Crystal	Space group	Functional	E_f [eV per atom]
Ta2CN	P3m1	PET-OMAD-S (machine-learned potential)	-0.46
PbCdTe2	R-3m	PBE	-0.34